RPBE-D3//r2SCAN+rVV10 gives GaI3 adsorbed on the α-cristobalite SiO2 (101) surface (4.9 single silanols nm⁻²) (non-dissociative adsorption, θ = 0.61 nm⁻²) (remark: the same calculation in r2SCAN+rVV10 missed its lab check; counts from the monomer, though the vapour can be largely dimers) a ΔE_ads (negative means binding) of -0.86 eV.
r2SCAN+rVV10 predicts that the AcBbA BcCaB structure of bilayer α-In2Se3 with octahedral sides out and tetrahedral sides in (vertical pressure P_z = 8 GPa, site labels in bottom-up order, uppercase anions) (remark: not checked against measurements; a layer's own planes slip at some shifts, so it may keep its form only by symmetry; the stacking is a saddle in r2SCAN+rVV10 once the layers' own planes may shear) has an interlayer spacing d (between the facing atomic planes) of 2.450 Å, an out-of-plane potential difference (top minus bottom, in vacuum) of 1.5 mV, an ω_shear (rigid layers) of 27.8 cm^-1, an out-of-plane rigid-layer mode frequency of 46.9 cm^-1, a change in average atomic-site electrostatic potential from the bottom layer to the top layer of 7.6 mV and a sheet density of electrons donated by the lower layer to the upper layer of 0.76 ×10¹² cm⁻².